crystal  space group  system  method  density of states within about 0.4 eV of the Fermi energy [states/eV per atom]
Ag1 Cl1 S4  I41/a  at the lattice parameters of AgS4Br  WC  0.736
Ta5W5N12 (tantalum tungsten nitride)  P321  -  GGA-PBEsol  0.357